Calculated properties

hexagonal gallium mononitride, Re_Ga, charge +2, spin 1, about C3v symmetry, nucleus: Ga with 4 N at 1.92 to 2.04 Å, 3.21 Å from the atom with the most spin, mean of 3 alike | HSE (remark: the isotropic part lacks core polarization) | isotropic ⁶⁹Ga hyperfine coupling a 43.7 MHz | axial ⁶⁹Ga hyperfine coupling b (A∥ = a + 2b) 3.60 MHz
beta-gallia (C2/m, No. 12), In_Ga–Ca_Ga complex, charge +1, spin 1, on the Ga site with 6 O at a mean 2.00 Å and the Ga site with 6 O at a mean 2.00 Å, about C1 symmetry, nucleus: Ga with 6 O at 1.93 to 2.07 Å, 5.26 Å from the atom with the most spin | PBEsol on HSE06 geometries (remark: the isotropic part lacks core polarization) | isotropic ⁶⁹Ga hyperfine coupling a -19.7 MHz | axial ⁶⁹Ga hyperfine coupling b (A∥ = a + 2b) -0.17 MHz